Calculated properties

| Formula | Case | Theory | Remark | Result |
|---|---|---|---|---|
| outward diffusion of H at the TiN(100) surface | the most weakly bound atom of an adsorbed layer of 9.8 H atoms/nm² (7 per cell), with the others left on the surface, from its most stable site 2.15 to 4.3 Å deep to that up to 2.15 Å deep | BEEF-vdW on rescaled rev-vdW-DF2 geometries | not checked against measurements | overall activation energy (no ZPE) 0.43 eV |
| fluorinated monoclinic HfO2(-111), with 18.3 F per nm² | ligand transfer F* + HBr → Br* + HF, which hands Br to a top Hf atom (originally bonded to 5 F and 3 O), 1.31 nm² cell | RPBE//r²SCAN+rVV10 | r2SCAN+rVV10 missed its lab check on barriers; a higher saddle may lie on the way; a lower path may exist; a surface atom is also pulled from its site; other bonds change too; the product has a lower form; the saddle covers only part of the step; the starting site has a lower form; the surface is metastable, as it has a lower form | overall barrier including desorption (largest rise from any state to a later one) 0.28 eV |